## Sr2Ag3Ge (Pmm2)
r2SCAN results
wavelength (dip in reflectance): 660 nm
reflectance (dip in reflectance): 43 %

## CaMg3Cu8 (R3m)
r2SCAN results
field gradient Vzz (Ca): -0.58 ×10²¹ V/m²
field gradient's asymmetry (Ca): 0.00
quadrupole coupling size (Ca): 0.573 MHz
highest NQR line (Ca): 0.123 MHz

## LaPtAuAl5 (Imm2)
r2SCAN results
nearest neighbours (Pt–Al): 2.40 Å
nearest neighbours (Au–Al): 2.46 Å
nearest neighbours (La–Au): 3.29 Å

## K2Ag2SnTe4 (Fmm2)
r2SCAN+rVV10 results
nearest neighbours (Ag–Te): 2.77 Å
nearest neighbours (Sn–Te): 2.78 Å
nearest neighbours (K–Ag): 3.54 Å